Computed values

| compound | case | method | remark | Cl 2p binding energy minus that of chlorine substituting for oxygen in charge state +1 [eV] |
|---|---|---|---|---|
| baddeleyite (zirconium dioxide) | La replacing Zr complexed with Cl replacing O (La_{Zr}–Cl_{O}), charge 0, on the O site with 3 Zr at 2.05 to 2.16 Å, atom: Cl with 3 Zr at 2.46 to 3.00 Å, 10 O at 2.60 to 3.13 Å and 1 La at 2.80 Å, part of the defect | HSE06 ΔSCF on r2SCAN geometries | such values missed their lab check, which had only other elements | -0.30 |